Simulation summary

crystal  space group  case  functional  result  experimental value
tetragonal FeNiO$_{2}$  #141  -  r2SCAN+U  magnetic moment 0.5 Bohr magnetons per atom  -
tetragonal Li$_{7}$AsSe$_{2}$  #139  start: r²SCAN  GW (G0W0@r2SCAN)  calculated band gap E$_{g}$ 2.7 eV  -
alpha-cesium monoantimonide  -  -  HSE  calculated minimum vertical gap between the valence and conduction bands 1.09 eV  band gap = 0.8 eV
triclinic OsSBr$_{7}$  #1  -  r2SCAN+rVV10  density ρ 4.74 g/cm³; crystal binding energy relative to isolated atoms 2.58 eV/atom  -